Calculated properties

bixbyite indium oxide (space group Ia-3), Ga–Mo complex (Ga_In–Mo_In), charge +2, spin 1/2, on the In site with 6 O at a mean 2.19 Å and the In site with 6 O at a mean 2.19 Å, about C1 symmetry, nucleus: O with 1 Mo at 1.94 Å and 3 In at 2.25 to 2.36 Å, 1.94 Å from the atom with the most spin by PBEsol on HSE06 geometries => isotropic ¹⁷O hyperfine coupling a -6.89 MHz, axial ¹⁷O hyperfine coupling b (A∥ = a + 2b) -6.72 MHz, quadrupole coupling eQVzz/h of ¹⁷O 1.69 MHz, net spin on the atom (in its Voronoi cell) 0.047 electrons
HfO2(-111) (monoclinic, hydroxylated, 2.3 terminal OH nm⁻² + 2.3 bridging OH nm⁻²), C atom (in C10H24N3W; bonded to 3 H and C; 4.8 Å above the adsorbate-free surface's top heavy atom; one of 3 alike) of the adsorbed product of the step O-H* + W(NtBu)2(NMe2)2 → O-W(NtBu)2(NMe2)* + HNMe2, surface concentration Γ = 0.76 nm⁻² by r2SCAN on r2SCAN+rVV10 geometries (remark: the product may have lower forms) => Bader charge of C (ground state) 0.01 e, Bader charge of C (with the core hole, counting its charge) -1.09 e, adsorbate's gain of Bader electrons with the core hole (which overstates the charge transfer) 0.17, range of the initial-state C 1s shifts over the like atoms (highest less lowest) 0.08 eV
gas-phase ligand exchange MoH2(EtCp)2 + Zn(C2H5)2 → MoH(C2H5)(EtCp)2 + ZnH(C2H5) by r2SCAN-D4//ωB97X-D3(BJ) (remark: not checked against measurements) => reaction enthalpy at 298 K 49.0 kJ/mol
interstitial Ge in organosilicate glass (SiCOH) with CH2 making up a quarter of the inter-silicon bridges, net charge 0, mean of per-cell minimum-energy sites by HSE06 on r2SCAN geometries (remark: not checked against measurements; the glass is a bond-switching model) => solution energy (against a free Ge atom) -1.55 eV
outward migration of carbon at the Si/Ti-terminated (210) surface of TiSi, axes b < c < a, 1.0 C atoms/nm², from its most stable site 2.15 to 4.3 Å deep to that up to 2.15 Å deep by RPBE + harmonic transition-state theory on rescaled rev-vdW-DF2 geometries and vibrations (remark: not checked against measurements) => log10 of the rate constant in s⁻¹ (200 °C) -1.4, log10 of the rate constant in s⁻¹ (300 °C) 1.1, log10 of the rate constant in s⁻¹ (400 °C) 2.9
InGaZnO4 (amorphous, low density, 5.24 g/cm³), O atom (neighbours Zn at 1.83 Å (which has 3 O), Zn at 1.86 Å (4 O), Zn at 1.91 Å (4 O); 2.89 Å from the defect) at an O vacancy (charge +2; the missing O was bonded to 1 In, 1 Ga and 1 Zn; nearest metals Zn at 2.2 Å, Ga at 3.0 Å, Zn at 3.4 Å, In at 3.4 Å and Zn at 3.4 Å), convolved with a 1 eV broadening function, energies calibrated on the observed peak of ZnO by r2SCAN with a full core hole (remark: not checked against measurements; a learned potential made the glass; the structure isn't a minimum in HSE06; includes a lasting rearrangement of the glass) => peak cross-section of the O K-edge absorption (1st of 2 peaks) 0.85 Mb, peak cross-section of the O K-edge absorption (2nd of 2 peaks) 0.52 Mb
ZrO2 (polar orthorhombic, No. 29) doped with Y and Mo on 6.25% and 3.12% of the cation sites respectively, zero stress, one Zr29Y2MoO64 special quasirandom structure (SQS) by DFT-HSE06 (remark: not checked against measurements) => mean optical permittivity 4.67
short-circuited metal-ferroelectric-metal capacitor with (001)-oriented Pca21 Hf0.5Zr0.5O2 and RuAl(110) electrodes, 8 cation planes, ordered alloy, strained CsCl-type RuAl (film lattice), abrupt monodomain, P vs cubic fluorite, +1/2 N per outermost cation at the top interface, P away from the top interface by r2SCAN+rVV10 (remark: not checked against measurements) => out-of-plane zero-field polarization of the structure in the film's middle (counted from cubic fluorite) 53.5 μC/cm², electric displacement field in the film's middle 53.3 μC/cm², out-of-plane strain in the film's middle (relative to the bulk at the same in-plane lattice) -0.1 %, mean out-of-plane polar cation-anion offset in the bulk 0.29 Å
V_O with 2 N substituting for 2 adjacent O, near the amorphous Al2O3/amorphous InGa3Zn2O8 interface, 0.7 angstroms inside the Al2O3 (amorphous) from interface 1 by HISS (remark: one site in one model; a metastable level in HSE06; the defect moves or rebonds away from this site; an unsure charge correction; a broken-symmetry spin state; the same calculation in HSE06 missed its lab check) => transition level above valence band of amorphous InGa3Zn2O8 (+6/+5) 1.00 eV
a shorted capacitor of tetragonal (P4mm) PbTiO3 (001) between O-ended IrO2(110) electrodes, 11 cation planes thick, ending in TiO2, rutile IrO2 strained to fit the film, abrupt single-domain model by LDA on r2SCAN+rVV10 geometries (remark: not checked against measurements; an electrode reconstructed; a band edge is near the Fermi level in r2SCAN+rVV10, so carriers may spill into the film) => out-of-plane electric field in the film (negative if it opposes the polarization) -2.0 MV/cm
a-Ga-Zn-O (cation ratio Ga:Zn = 1:5), O atom (bonded to 2 Ga and 1 Zn; 3.95 Å from the defect) at interstitial H (charge +1; as a hydroxyl; nearest metals Zn at 2.3 Å, Zn at 2.3 Å, Zn at 2.4 Å, Zn at 2.6 Å and Zn at 2.9 Å) by LAK on r2SCAN geometries (remark: such values missed their lab check; a learned potential made the glass) => quadrupole coupling C_Q of ¹⁷O 5.63 MHz
TaCl5/TaSi2(10-12) (Si termination, CH3 precoverage 6.5 nm⁻²), slab cell with a surface area of 1.53 nm² by r2SCAN+rVV10//rev-vdW-DF2 (remark: the same calculation in rev-vdW-DF2 missed its lab check on clean surfaces; the surface itself rearranges; the clean surface was searched harder than the layer; it binds differently on the clean surface) => change in adsorption energy from the clean surface (positive if weaker) 1.10 eV
α-cristobalite SiO2(101) with 4.9 single silanols per nm², band of the bend of OH bonded to Si (mixed with the Si-O stretch of OH bonded to Si; the higher in wavenumber of 2 such; one mode per cell) at the reacting site before the step O-HfCl3* + MeNH2 → O-HfCl2(NHMe)* + HCl (earlier: HfCl4 binds at O-H and loses Cl as HCl), 1.6 nm² cell by rev-vdW-DF2 (remark: not checked against measurements) => infrared intensity (per cell, field normal to the surface) 48 km/mol
titanium disilicide (TiSi2) (space group Fddd), vanadium replacing Si, rich limits from the elemental reference phases or the onset of spontaneous vacancy formation, neglecting secondary compound phases by optB86b-vdW on r2SCAN geometries (remark: not checked against measurements) => solution energy (Ti-rich, V from bulk V) 0.41 eV, solution energy (Si-rich, V from bulk V) 1.24 eV
reaction CH4* → CH3* + H* on Al-terminated γ-TiAl(110) precovered with 4.4 Al(CH3) per nm², slab cell with a surface area of 1.37 nm² by RPBE//rev-vdW-DF2 (remark: the reactant is unbound in this method, so this means little) => activation barrier from the adsorbed reactant 2.07 eV
a-Ga-Zn-O (cation ratio Ga:Zn = 2:1), Zn atom (bonded to 4 O at 1.93 to 2.05 Å), sample 4, generated by quenching, no defect introduced by DFT-r2SCAN (remark: such values missed their lab check; a learned potential made the glass) => quadrupole coupling C_Q of ⁶⁷Zn 17.1 MHz, field-gradient asymmetry η 0.27